Computed values

compound, space group, system, theory, remark, result
MnCoPt2Ni2, P2/m, -, LDA, -, calculated band gap 0.0 eV
Sc2CrPt9, P4/mmm, "point defect Ta_Sc, on 1 of 4 sublattice sites", r2SCAN, -, lattice constant a 3.950 Å; lattice constant c 11.87 Å; mean distance from the doped site to its 12 nearest neighbours 2.781 Å; change in volume per atom -0.129 %
CaLaAlS4, P21/m, -, WC, doubtful: it includes the strain energy of another functional's geometry, formation energy -1.8 eV/atom
Sn2Ge5, P-1, -, PBEsol, -, density of states within about 0.4 eV of the Fermi level 0.089 states/eV per atom
FeCo7Ni4, Cm, "point defect Cu_Ni (next to 3 Co, 2 Fe and 7 Ni), on 1 of 12 sublattice sites", LDA, doubtful: it includes the strain energy of another functional's geometry, substitution energy 0.3 eV
Hf5Ga2N3, R-3m, "neutral point defect V_Hf (site 3 of 3), 40-atom supercell, referenced to the pure elements", MACE-MPA-0 (machine-learned potential), -, formation energy 2.3 eV
Ti2TaGe2, P4/mbm, -, HSE06, -, bulk modulus 170 GPa
In2S, P31m, "(10-10) surface, 5.7 Å film", BEEF-vdW, -, electron affinity 3.6 eV
CaYAgAl, F-43m, -, LDA, doubtful: it includes the strain energy of another functional's geometry, formation energy -0.3 eV/atom
Cd5ZnS5Se, Cm, "point defect As_S (site 1 of 5), 6.67% As substitution", DD-PBE0, "doubtful: differences from other cells or methods may come from unequal k-meshes, smearings or other settings", calculated widest gap near the Fermi level 0.996 eV
Ti2TaNbC4, Pmmm, "neutral point defect V_Nb, supercell size: 32 atoms", HSE06, -, density of states within about 0.4 eV of the Fermi level 0.194 states/eV per atom
HfTaFe4, F-43m, "Al substituting for Fe, 1 in 16", MS-B86bl, -, density of states within about 0.4 eV of the Fermi level 0.738 states/eV per atom; spin polarisation near the Fermi level -15.04 %; largest spin moment on one atom 1.985 μB
CaLaPd4Ga2, P-6m2, "(11-20) surface, 6.5 Å film", r2SCAN, doubtful, density of states within about 0.2 eV of the Fermi level 0.579 states/eV per atom
ScZr2Zn6, -, "(10-10) film, about 13 Å thick ({11-20} on the underlying hexagonal axes), with Mg for the outermost Zn", HISS, -, work function 4.0 eV
YScIn2N4, C2/m, -, HSE06, -, calculated widest gap near the Fermi level 2.158 eV; calculated gap between filled and empty levels 2.158 eV
TiMnPtAl, F-43m, "(110) surface, 4.2 Å film", PBEsol+DMFT, -, largest lasting moment of a d shell in the paramagnet 3.011 μB; largest instantaneous moment of a d shell 3.295 μB
FePd2Zn, P4/mmm, "(110) facet, d_slab = 5.9 Å", WC, doubtful: it includes the strain energy of another functional's geometry, surface energy 2.0 J/m2
Ga3B3NAs5, P2, "neutral point defect V_As (site 1 of 3), supercell size: 24 atoms", r2SCAN, -, mean outward shift of the defect site's first shell of neighbours -0.620 Å; largest shift of a host atom 2.475 Å
V4Rh5, I4/mmm, "(110) facet, d_slab = 11.3 Å", LDA, -, work function 4.6 eV
LiSrCuF6, P312, "neutral F vacancy, 27-atom cell, from the pure elements", r2SCAN+rVV10, -, formation energy 2.5 eV
SrCuBiS3, P2_1/m, "(010) facet, d_slab = 5.9 Å", PBEsol, -, surface energy 0.7 J/m2
TiRuCoAl, F-43m, "(110) facet, d_slab = 4.2 Å", r2SCAN, -, surface energy 2.6 J/m2
Sr2Rh4BiSb3, C222, "point defect Cd_Sb (5-fold site), on 1 of 9 sublattice sites", HSE06, -, substitution energy 1.3 eV
AgF2, I4/mcm, "(100) facet, d_slab = 8.3 Å", r2SCAN+rVV10, -, ionization potential 7.5 eV